Computed values

1. PdNiInBi in P4mm: M06-SX DOS near EF (about ±0.2 eV) 0.296 states/eV per atom, mean magnitude of the group velocity on the Fermi surface 8.524 10⁵ m/s
2. Tl2AsBi in I-42d, -2.4% biaxial strain parallel to (110): SG4 DOS near EF (about ±0.2 eV) 0.170 states/eV per atom
3. SnSb3 in R-3m: GGA-PBEsol DOS near EF (about ±0.2 eV) 0.381 states/eV per atom
4. VRu3 in P63/mmc, +3.6% shear deformation between [0001] and [11-20]: MS1 DOS near EF (about ±0.2 eV) 1.334 states/eV per atom
5. Mn5Si2Al in I4/mmm, on the lattice of Mn5Ga2Al: rVV10 DOS near EF (about ±0.2 eV) 0.604 states/eV per atom, spin polarisation near the Fermi level -13.97 %, maximum spin magnetic moment on a single atom 1.829 μ_B, MAE per atom (> 0 for easy axis) 0.150 meV/atom, Ku 1.877 MJ/m³, orbital contribution to the magnetic moment of the most magnetic element 0.026 μ_B
6. ordered Ge1.5Si1.5C in Pm, +1.5% biaxial strain parallel to (001): GFN1-xTB (tight binding) DOS near EF (about ±0.2 eV) 0.140 states/eV per atom, strain energy 3.377 meV/atom, half-trace of the in-plane stress tensor (compression negative) 2.038 GPa
7. Cu5Sn in Cmmm: r²SCAN DOS near EF (about ±0.2 eV) 0.274 states/eV per atom
8. CuHgGe2P3As in P1: BEEF-vdW DOS near EF (about ±0.2 eV) 0.484 states/eV per atom